DFT results

| Formula | Space group | Theory | Result |
|---|---|---|---|
| NaYbIrH6 | F-43m | r²SCAN | ΔE_f -0.63 eV/atom |
| Cs2PdCl4 | P4/mmm | r2SCAN+rVV10 | compression modulus 13 GPa |
| SrBa3Ge2 | No. 72 | r²SCAN | B/G ratio 1.80; v_l 2.75 km s⁻¹; v_t 1.55 km s⁻¹; Debye sound velocity v_D 1.73 km s⁻¹; Debye temp. 151 K; minimum lattice contribution to the thermal conductivity 0.28 W/(m·K) |
| NpS2I2 | No. 12 | r2SCAN+rVV10 shifted to the HSE06 gap | static refractive index n(0) 2.31; optical permittivity ε_opt 5.34; 589 nm refractive index 2.73; Δn (long-wavelength limit) 0.181; birefringence at 589 nm 0.444; photon energy at which the direct absorption coefficient reaches 1 μm⁻¹ 2.11 eV |
| MnSrO4 | No. 14 | r2SCAN+U | magnetic Curie temperature 18 K; magnetic transition temperature from mean-field theory (MFT) 28 K; paramagnetic Curie temperature θ_p 28 K; energy width of the spin-wave spectrum 23 meV; spin stiffness D 44 meV Å²; exchange stiffness constant 0.21 pJ/m |
| Y3Au4Si2 | C2/m | r²SCAN | interband contribution to ε_2 at 3 eV 7.4; interband contribution to ε_2 at 5 eV 9.3 |
| Ga2Pd7Zr | No. 139 | r²SCAN | 4p-projected electron count per Ga site in the occupied bands 2.1; centroid of the occupied Ga 4p PDOS (E_F = 0) -3.61 eV |
| TaNpSrO6 | No. 163 | r²SCAN | cell volume per atom 15.4 A^3/atom |
| NiMg2K3F9 | No. 164 | r2SCAN+U | ΔE_f -3.28 eV/atom |
| AlFe3Na4O8 | No. 1 | r2SCAN+U | n-type DOS effective mass 17 m_e; effective conduction band density of states (300 K) 1.7e+21 cm^-3; energy offset of the next same-spin conduction band 0.00 eV; hole eff. mass 11 m_e; hole DOS effective mass 9.5 m_e; N_V (300 K) 7.3e+20 cm^-3 |
| ZnPd3Ca2Ge4 | No. 115 | r²SCAN | mean Bader charge on calcium atoms 1.43 e; mean Bader charge on palladium atoms -0.81 e; mean Bader charge on zinc atoms 0.15 e; mean Bader charge on germanium atoms -0.15 e |
| SnCdGe2Cl8 | No. 2 | HSE06 | calculated band gap E_g 3.34 eV |
| Bi2NiCa | No. 129 | r2SCAN+rVV10 | reflectivity for light of wavelength 450 nm 47 %; reflectivity for light of wavelength 550 nm 54 %; reflectivity for light of wavelength 633 nm 63 %; reflectivity for light of wavelength 650 nm 64 % |
| CoScBN | No. 129 | r²SCAN | 2p-projected electron count per N site in the occupied bands 4.2; centroid of the occupied N 2p PDOS (E_F = 0) -5.02 eV |
| C10H6N2O4S2 | No. 14 | r2SCAN+rVV10 | hole effective mass along [010] 4.2 m_e |
| InCaK2Sb2 | No. 72 | r2SCAN+rVV10 | absolute value of eQV_zz/h at the calcium nucleus 0.891 MHz; position of the highest-frequency peak in the calcium NQR spectrum 0.188 MHz; V_zz at the In nucleus -3.55 ×10²¹ V/m²; quadrupole asymmetry parameter for indium 0.27; absolute value of eQV_zz/h at the indium nucleus 66.3 MHz; position of the highest-frequency peak in the indium NQR spectrum 11.0 MHz |
| Ir6Rh2Fe3 | No. 2 | r²SCAN | 3d-projected electron count per Fe site in the occupied bands 6.5; centroid of the occupied Fe 3d PDOS (E_F = 0) -3.55 eV; 4d-projected electron count per Rh site in the occupied bands 8.2; centroid of the occupied Rh 4d PDOS (E_F = 0) -3.15 eV; 5d-projected electron count per Ir site in the occupied bands 7.9; centroid of the occupied Ir 5d PDOS (E_F = 0) -3.68 eV |
| EuSO4 | Pnma | r²SCAN | magnetization 1.06 T |
| CoNaCs2F6 | No. 12 | r2SCAN+U shifted to the HSE06 gap | photon energy at which the direct absorption coefficient reaches 1 μm⁻¹ 4.40 eV; calculated optical absorption onset relative to E_g 0.35 eV; photon energy at which the direct absorption coefficient reaches 10 μm⁻¹ 5.18 eV; α at 589 nm (direct transitions only) 0.00 per μm; ideal solar cell efficiency for a 0.5 μm thick absorber with direct absorption only 0.0 % |
| In5Zn3Ba2 | No. 72 | r²SCAN | elastic stiffness C44 32.1 GPa; elastic stiffness C55 33.9 GPa; elastic stiffness C66 29.2 GPa |
| CeNa2Cs3Br9 | No. 164 | HSE06 | calculated smallest direct gap 1.40 eV; calculated electronic band gap E_g with SOC included 1.14 eV; calculated minimum direct band gap with spin-orbit coupling 1.14 eV |
| Zr2TiPd3 | Cmmm | r²SCAN | magnetization 0.14 T; degree of spin polarisation at the Fermi energy 16 % |
| Ni7PdSi8 | P-1 | r²SCAN | mean Bader atomic volume of nickel 12.1 Å3; mean Bader atomic volume of palladium 16.5 Å3; mean Bader atomic volume of silicon 11.9 Å3 |
| BaCaInGa | F-43m | r²SCAN | shear modulus 16.6 GPa; modulus of elasticity 42.4 GPa; negative ratio of transverse to axial strain 0.28; density 4.76 g/cm³; hydrostatic bulk modulus 31.7 GPa; universal anisotropy factor A_U 0.20 |